Computed values

Calculations on the Ti5Al2N3 (10-11) surface in #166 with r²SCAN yield a surface energy γ of 2.05 J m⁻². With r2SCAN+rVV10, we obtain for the Sn2GeO6 (130) surface in #60 a surface energy γ of 1.65 J m⁻². With r2SCAN+rVV10, we obtain for the Be3HgTe4 (10-10) surface in #186 a surface energy γ of 0.39 J m⁻². Calculations on the GaTaSb (001) surface in #129 with PBEsol yield a surface energy γ of 0.97 J m⁻². With r²SCAN, we obtain for the CoB (111) surface in #63 a surface energy γ of 2.19 J m⁻². With r²SCAN, we obtain for the IrLaO3 (101) surface in #62 (remark: may be polar) a surface energy γ of 1.57 J m⁻². Calculations on the (01-12) surface of Co2Ga2SnGe in R3m (no spin) with PBEsol yield a surface energy γ of 1.10 J m⁻². With r2SCAN+rVV10, we obtain for the BaTeSe (10-1) surface in #9 a surface energy γ of 0.33 J m⁻². Calculations on the Ni2CoTa (114) surface in #139 with r²SCAN yield a surface energy γ of 2.88 J m⁻². Calculations on the (210) surface of Sr3PbSe4 in Pm-3m with r2SCAN+rVV10 yield a surface energy γ of 0.69 J m⁻². Calculations on the (221) surface of LaPt3 in Pm-3m with r²SCAN yield a surface energy γ of 0.99 J m⁻². Calculations on the (111) surface of La8Ta6SiTeO32 in P1 with r²SCAN yield a surface energy γ of 1.03 J m⁻². With r²SCAN, we obtain for the Ta15AuCa8O48 (01-1) surface in #1 (remark: perhaps lowered by a distortion) a surface energy γ of 1.21 J m⁻². Calculations on the AlGa4BeIr6 (10-1) surface in #4 with r²SCAN yield a surface energy γ of 2.03 J m⁻². Calculations on the WTa4Ge3 (211) surface in #140 with r²SCAN yield a surface energy γ of 2.08 J m⁻². With r²SCAN, we obtain for the Al3Co3Si (11-20) surface in #166 a surface energy γ of 1.88 J m⁻². Calculations on the Nb2AlLi7O10 (001) surface in #2 with r²SCAN (remark: may be polar) yield a surface energy γ of 1.22 J m⁻². Calculations on the Ir2AlO6 (130) surface in #60 with r²SCAN yield a surface energy γ of 1.59 J m⁻². Calculations on the Cd26CuSe26Br (110) surface in #216 with r²SCAN yield a surface energy γ of 0.37 J m⁻². Calculations on the Pd5Lu3 (111) surface in #63 with r2SCAN+rVV10 yield a surface energy γ of 1.60 J m⁻². With r2SCAN+rVV10, we obtain for the Sn3Ba (10-10) surface in #194 a surface energy γ of 0.54 J m⁻². With r²SCAN, we obtain for the TiScCuSe2S2 (110) surface in #91 a surface energy γ of 0.51 J m⁻². With PBEsol, we obtain for the VTa3AsP3 (001) surface in #25 a surface energy γ of 2.43 J m⁻². With r²SCAN, we obtain for the Hg5Pd4Sb (110) surface in #65 a surface energy γ of 0.58 J m⁻².